{"compound": "Cr3Pt5", "space_group": "Cmmm, #65", "method": "HSE06", "density of states within about 0.4 eV of the Fermi level [states/eV per atom]": 0.518, "spin polarisation near the Fermi level [%]": 51.44, "largest spin moment on one atom [μB]": 3.497}
{"compound": "Y2CuZnAs2O2", "space_group": "P-4m2", "system": "neutral As vacancy, 32-atom cell", "method": "r2SCAN-L", "density of states within about 0.4 eV of the Fermi level [states/eV per atom]": 0.218}
{"compound": "Ru6RhAl7", "space_group": "P4/mmm, #123", "system": "nickel dopant on a ruthenium site (site 3 of 3), 8.33% Ni substitution", "method": "r2SCAN+SOC", "density of states within about 0.4 eV of the Fermi level [states/eV per atom]": 0.578}
{"compound": "Ag3Cu2Al5", "space_group": "Cm, #8", "method": "PBEsol", "density of states within about 0.4 eV of the Fermi level [states/eV per atom]": 0.269}
{"compound": "VTi3C3N", "space_group": "R3m, #160", "system": "neutral missing carbon atom (site 1 of 3), 32-atom supercell", "method": "r²SCAN", "density of states within about 0.4 eV of the Fermi level [states/eV per atom]": 0.342}
{"compound": "Mg2RhGa", "space_group": "P63/mmc, #194", "method": "r²SCAN", "density of states within about 0.4 eV of the Fermi level [states/eV per atom]": 0.501}
{"compound": "Hf2MnO3", "space_group": "P-62c, #190", "method": "r2SCAN+rVV10", "density of states within about 0.4 eV of the Fermi level [states/eV per atom]": 0.221, "largest spin moment on one atom [μB]": 3.951, "energy of mixing from HfO and MnO in the P-62m structure [meV/atom]": -20.16}
{"compound": "A15 Nb3Au", "system": "molybdenum dopant on a gold site, 1 in every 8 substituted", "method": "PBEsol", "density of states within about 0.4 eV of the Fermi level [states/eV per atom]": 1.069}
{"compound": "ordered Sr0.5Ca0.5Pd2In", "space_group": "P-6m2, #187", "system": "neutral missing indium atom, 32-atom supercell", "method": "r²SCAN", "density of states within about 0.4 eV of the Fermi level [states/eV per atom]": 0.417}
{"compound": "1T-VSe2", "system": "tellurium dopant on a selenium site, 1 in every 18 substituted", "method": "TM", "remark": "doubtful", "density of states within about 0.4 eV of the Fermi level [states/eV per atom]": 0.627, "spin polarisation near the Fermi level [%]": 14.98, "net spin moment of the cell [μB]": 3.797, "largest spin moment on one atom [μB]": 1.145}
{"compound": "MoPd6Zn", "space_group": "P4/mmm, #123", "method": "r²SCAN", "density of states within about 0.4 eV of the Fermi level [states/eV per atom]": 0.595}
{"compound": "Ta4Rh3", "space_group": "P6/mmm", "system": "neutral Ta-on-Rh antisite, 28-atom cell", "method": "r2SCAN+D3(BJ)-ATM", "density of states within about 0.4 eV of the Fermi level [states/eV per atom]": 0.772}
{"compound": "TaWS3Se", "space_group": "Cm, #8", "system": "antimony dopant on a tantalum site, 25% Sb substitution", "method": "r2SCAN+D3(BJ)", "remark": "doubtful: the average over energy may be far from the value at the Fermi level itself, and can even change the other way", "density of states within about 0.4 eV of the Fermi level [states/eV per atom]": 0.246}
{"compound": "Ru2Al11Pb", "space_group": "P1, #1", "system": "mid pair", "method": "r²SCAN", "remark": "doubtful: the average over energy may be far from the value at the Fermi level itself, and can even change the other way", "density of states within about 0.4 eV of the Fermi level [states/eV per atom]": 0.269}
{"compound": "Tl3In5Te4", "space_group": "P3m1, #156", "method": "r²SCAN", "density of states within about 0.4 eV of the Fermi level [states/eV per atom]": 0.165, "energy of mixing from In2Te and Tl2Te in the P-3m1 structure [meV/atom]": 6.780}
{"compound": "B2 FeSi", "system": "arsenic dopant on an iron site, 1 in every 16 substituted", "method": "EV93", "density of states within about 0.4 eV of the Fermi level [states/eV per atom]": 0.624}